- bilayer of WSiGeN4 (N-Ge-N-W-N-Si-N from the bottom) on WSiGeN4 (N-Si-N-W-N-Ge-N from the bottom) sliding from AbBcBbA BcCaCcB to AbBcBbA CaAbAaC stacking, sites lettered from the bottom, anions in capitals: DFT (LDA) (remark: not checked against measurements) 2D elastic stiffness constant C11 of the monolayer 531.0 N/m, 2D elastic stiffness constant C12 of the monolayer 160.5 N/m